Simulation summary

Zr16Cu7N16Se12 (R3m, #160) | DFT-r2SCAN | mass per unit volume: 6.44 g/cm3 | energy above the convex hull of competing phases: 50 meV atom⁻¹ | E_coh: 5.89 eV atom⁻¹ | density of states at the Fermi level: 0.12 per eV per atom
X1-lanthanum oxyorthosilicate, Cu interstitial defect | r2SCAN, against HSE06's band edges | donor transition level below the conduction band minimum: 1.69 eV | ionization energy of the deepest defect level, measured from the nearer band edge: 1.69 eV | acceptor charge transition level referenced to the VBM: 4.55 eV
cadmium germanium arsenide (Pmc21, #26) | DFT-r2SCAN | total magnetic moment per atom: 0.00 μB per atom
magnesium antimonate (P321, #150), (11-21) face | r2SCAN+rVV10 (remark: may be polar) | specific surface energy: 1.65 J m-2